Li replacing Ga paired with Sn replacing Ga in beta-Ga2O3 (charge +1, spin 1, on the Ga site with 4 O at a mean 1.84 Å and the Ga site with 6 O at a mean 2.00 Å, about Cs symmetry, nucleus: Ga with 4 O at 1.82 to 1.86 Å, 3.3 Å from the atom with the most spin) was studied in r²SCAN on HSE06 geometries (remark: the isotropic part lacks core polarization; in a test radical the isotropic part was over 25% off the all-electron value), where its isotropic hf interaction constant a of ⁶⁹Ga equals -20.2 MHz and its ⁶⁹Ga anisotropic hyperfine parameter b (A∥ = a + 2b) equals 0.53 MHz. Within DD-PBE0 on HSE06 geometries, Mg on Ga's site next to Zn on Ga's site in wurtzite GaN (P63mc) (charge 0, spin 1, about Cs symmetry, nucleus: Ga with 4 N at 1.92 to 1.95 Å, 1.92 Å from the atom with the most spin, mean of 2 alike) (remark: probably depends on the cell's size; the isotropic part lacks core polarization) is found to have an isotropic hf interaction constant a of ⁶⁹Ga of -49.5 MHz and a ⁶⁹Ga anisotropic hyperfine parameter b (A∥ = a + 2b) of -0.48 MHz.